Calculated properties

The band of the Si-O stretch of O bonded to Hf and Si (one mode per cell) at the reacting site after the step O-H* + SiMe3(NMe2) → O-SiMe3* + HNMe2 on a-HfO<sub>2</sub> terminated by OH at an areal density of 6.7 nm⁻² (supercell cross-section 1.2 nm²) was studied in r2SCAN+rVV10 (remark: such values missed their lab check in r2SCAN+rVV10; one small patch, and a learned potential made the glass; the product may have lower forms), where its harmonic vibrational frequency equals 962 cm⁻¹ and its harmonic wavenumber after deuteration (H → D) equals 950 cm⁻¹.
Within DFT-PBEsol, the band of the Al-Mo stretch of Mo bonded to three Al, two Cl and two O (mixed with the motion of the slab's own bonds; one mode per cell) at the reacting site after the step MoO2Cl2 → MoO2Cl* + Cl* on bare Al(111) (1.1 nm² cell) (remark: such values missed their lab check in r2SCAN+rVV10; the product may have lower forms; less sure, as it couples to atoms that were held) is found to have a harmonic vibrational frequency of 337 cm⁻¹.
The band of the O-H stretch of weakly hydrogen-bonded OH bonded to Si (one mode per cell) at the reacting site before the step O-H* + (O)2Hf(C5H5)(NMe2)* → (O)3Hf(C5H5)* + HNMe2 (earlier: HfCp(NMe2)3 binds at O-H and loses NMe2 as HNMe2, then the grafted group loses NMe2 as HNMe2 to another O-H) on a-SiO<sub>2</sub> terminated by OH at an areal density of 4.1 nm⁻² (supercell cross-section 1.5 nm²) was studied in rev-vdW-DF2 (remark: such values missed their lab check in r2SCAN+rVV10; one small patch, and a learned potential made the glass), where its harmonic vibrational frequency equals 3626 cm⁻¹.
Within HSE06 at r2SCAN's lattice, Cu replacing Ga neighboring B replacing Ga in cubic GaAs (charge -2, Cs symmetry, local vibrational mode: the 3rd highest of 3) is found to have a harmonic frequency calculated in the 64-atom host supercell with one k-point of 477 cm⁻¹.
Within DFT-PBEsol, the band of the skeletal bend at CH bonded to two C and three Mo (the 3rd highest in wavenumber of 5 such; one mode per cell) at the reacting site after the step Pt(MeCp)Me3 → Pt(MeCp)Me2* + Me* on bare molybdenum (110) substrate (supercell cross-section 1.1 nm²) (remark: such values missed their lab check in r2SCAN+rVV10; other bonds also changed, which the equation doesn't show; the product may have lower forms) is found to have a harmonic vibrational frequency of 442 cm⁻¹.
Within DFT-r2SCAN, Mn replacing Ga neighboring B replacing Ga in hexagonal GaN (charge +1, C1 symmetry, local vibrational mode: the 9th highest of 10, in a phonon gap) (remark: its lab check passed, but had no case like this) is found to have a harmonic frequency of 431 cm⁻¹, an ω<sub>harm</sub> (defect B: ¹¹B → ¹⁰B) of 434 cm⁻¹ and a mode wavenumber in the harmonic approximation (one N 1.67 Å from the defect's B labelled as ¹⁵N rather than ¹⁴N) of 425 cm⁻¹.
Within r2SCAN+rVV10, a gain peak (mostly the Si-H stretch of SiH bonded to three Si; the 2nd highest in wavenumber of 3 such) in the infrared difference spectrum (after less before, reacting groups only, field normal to the surface, 20 cm-1 line width) of the step Si-H* + Ir(acac)3 → Si-Ir(acac)2* + Hacac on H-terminated Si(100)-(2×1) (one H per dimer atom) (supercell cross-section 1.2 nm²) (remark: the product may have lower forms) is found to have a harmonic vibrational frequency of 2208 cm⁻¹.
Within DFT-r2SCAN, B on Si's site next to a vacancy of Si in zinc-blende SiGe (F-43m) (an ordered alloy, charge 0, Cs symmetry, local vibrational mode: the highest of 3) (remark: the cell may be too small; may depend on the cell's size and k-points) is found to have a harmonic frequency of 568 cm⁻¹ and an ω<sub>harm</sub> (defect B: ¹¹B → ¹⁰B) of 594 cm⁻¹.
O replacing P neighboring O replacing P in zincblende GaP (F-43m) (charge +2, C2v symmetry, local vibrational mode: the 2nd highest of 6 found about its light atoms, shared by the defect's O and O) was studied in RPBE at r2SCAN's lattice, where its harmonic frequency calculated in the 64-atom host supercell with one k-point equals 410 cm⁻¹.
Within DFT-r2SCAN, Si replacing Zr neighboring Ge replacing Zr in baddeleyite (ZrO<sub>2</sub>) (charge +1, C1 symmetry, local vibrational mode: the 2nd highest of 3, mainly a stretch of O-Si) (remark: its lab check passed, but had no case like this) is found to have a harmonic frequency of 890 cm⁻¹, an ω<sub>harm</sub> (defect ²⁸Si → ³⁰Si) of 884 cm⁻¹ and a harmonic vibrational frequency with ¹⁸O substituted for ¹⁶O at an O site 1.64 Å from the defect Si atom of 858 cm⁻¹.
Within r2SCAN+rVV10, the band of the bend of OH bonded to two Al (the 3rd highest in wavenumber of 3 such; one mode per cell) at the reacting site before the step O-H* + Si(nPr)Cl3 → O-Si(nPr)Cl2* + HCl on hydroxylated α-Al<sub>2</sub>O<sub>3</sub>(0001) with a bridging OH density of 15.3 nm⁻² (supercell cross-section 1.4 nm²) (remark: such values missed their lab check in r2SCAN+rVV10; less sure, as it couples to atoms that were held) is found to have a harmonic vibrational frequency of 761 cm⁻¹ and a harmonic wavenumber after deuteration (H → D) of 606 cm⁻¹.
N replacing O neighboring Al replacing In in bixbyite In<sub>2</sub>O<sub>3</sub> (Ia-3) (charge 0, C1 symmetry, local vibrational mode: the highest of 3) was studied in HSE06 at r2SCAN's lattice (remark: its lab check passed, but had no case like this; may lie within the host's longitudinal optical band), where its harmonic frequency equals 639 cm⁻¹.
The band of the bend of CH bonded to two C and two Ta (mixed with the bend of CH bonded to two C and Ta; C-C stretch of CH bonded to two C and Ta; the 4th highest in wavenumber of 9 such; 2 modes per cell) at the reacting site after the step RuCp2 → Ru(C5H5)* + C5H5* on bare Ta(110) (1.2 nm² cell) was studied in rev-vdW-DF2 (remark: such values missed their lab check in r2SCAN+rVV10; the product may have lower forms), where its intensity-weighted average harmonic wavenumber equals 994 cm⁻¹.
Within r2SCAN+rVV10, the band of the rock of CH3 bonded to three Ru (the lower in wavenumber of 2 such; one mode per cell) at the reacting site after the step SiMe3* → SiMe2* + Me* (earlier: SiMe3(NMe2) dissociates at its bond to NMe2) on bare ruthenium (0001) substrate (supercell cross-section 1.0 nm²) (remark: such values missed their lab check in r2SCAN+rVV10; the product may have lower forms) is found to have a harmonic vibrational frequency of 440 cm⁻¹ and a harmonic wavenumber after deuteration (H → D) of 329 cm⁻¹.
N replacing O neighboring Al replacing Zr in HfZrO<sub>4</sub> (Pc) (polar orthorhombic phase, Hf and Zr in alternate (001) planes, charge +3, at a 3-fold site of O, C1 symmetry, local vibrational mode: the 2nd highest of 2, an asymmetric O-N-O stretch) was studied in DFT-r2SCAN (remark: its lab check passed, but had no case like this), where its harmonic frequency equals 932 cm⁻¹ and its harmonic LVM frequency (defect nitrogen as ¹⁵N instead of ¹⁴N) equals 914 cm⁻¹.
Within HSE06 at r2SCAN's lattice, Sr replacing La neighboring N replacing O in rhombohedral perovskite LaAlO<sub>3</sub> (charge +2, C1 symmetry, local vibrational mode: the 2nd highest of 3 found about its light atoms, mainly a stretch of O-N) (remark: its lab check passed, but had no case like this) is found to have a harmonic frequency of 898 cm⁻¹.
The band of the C-H stretch of CH3 bonded to N (mixed with the antisymmetric C-H stretch of CH3 bonded to N; the higher in wavenumber of 2 such; 3 modes per cell) at the reacting site after the step Ti(NMe2)4 → Ti(NMe2)3* + NMe2* on bare Ir(111) (1.0 nm² cell) was studied in r2SCAN+rVV10 (remark: such values missed their lab check in r2SCAN+rVV10; the product may have lower forms), where its intensity-weighted average harmonic wavenumber equals 2994 cm⁻¹, its anharmonic frequency (Morse estimate) equals 2859 cm⁻¹ and its harmonic wavenumber after deuteration (H → D) equals 2199 cm⁻¹.
The band of the bend of OH bonded to Ga (mixed with the bend of OH bonded to two Zn; the higher in wavenumber of 2 such; one mode per cell) at the reacting site after the step O-HfCl3* + H2O → O-HfCl2(OH)* + HCl (earlier: HfCl4 binds at O-H and loses Cl as HCl) on a-InGaZnO<sub>4</sub> terminated by OH at an areal density of 6.9 nm⁻² (supercell cross-section 1.2 nm²) was studied in DFT-PBEsol (remark: such values missed their lab check in r2SCAN+rVV10; one small patch, and a learned potential made the glass; other bonds also changed, which the equation doesn't show; the product may have lower forms), where its harmonic vibrational frequency equals 1009 cm⁻¹.
Within DFT-r2SCAN, P on the In site neighboring Cd replacing In in cubic InP (F-43m) (charge +1, Cs symmetry, local vibrational mode: the 9th highest of 9 found about its light atoms, in a phonon gap) (remark: its lab check passed, but had no case like this; further local modes may be missing) is found to have a harmonic frequency of 184 cm⁻¹.
The band of the N-H stretch of hydrogen-bonded NH2 bonded to Hf and Si (the higher in wavenumber of 2 such; one mode per cell) at the reacting site after the step N-HfCl3* + NH3 → N-HfCl2(NH2)* + HCl (earlier: HfCl4 binds at N-H and loses Cl as HCl) on β-Si<sub>3</sub>N<sub>4</sub>(0001) with 6.0 NH<sub>2</sub>/nm² and 6.0 NH/nm² (supercell cross-section 1.5 nm²) was studied in DFT-PBEsol (remark: such values missed their lab check in r2SCAN+rVV10; the product may have lower forms), where its harmonic vibrational frequency equals 3227 cm⁻¹.
Within DFT-r2SCAN, an O self-interstitial neighboring H at an interstitial site in cubic Y<sub>2</sub>O<sub>3</sub> (charge -1, C1 symmetry, local vibrational mode: the 4th highest of 5) (remark: its lab check passed, but had no case like this; may lie within the host's longitudinal optical band) is found to have a harmonic frequency of 639 cm⁻¹, a harmonic vibrational frequency with ¹⁸O substituted for ¹⁶O at the defect O atom of 636 cm⁻¹ and a harmonic wavenumber ν̃ with oxygen-18 substituted for one oxygen-16 atom at a distance of 2.44 Å from the defect's oxygen of 627 cm⁻¹.
Within r2SCAN+rVV10, the band of the symmetric Mo-O stretch of O bonded to Mo (one mode per cell) at the reacting site after the step O-H* + MoO2Cl2 → O-MoO2Cl* + HCl on AlN(10-10) with 1 ML OH atop surface Al and 1 ML H atop surface N (one per site) (supercell cross-section 0.9 nm²) (remark: the product may have lower forms) is found to have a harmonic vibrational frequency of 1009 cm⁻¹ and a harmonic wavenumber after deuteration (H → D) of 1008 cm⁻¹.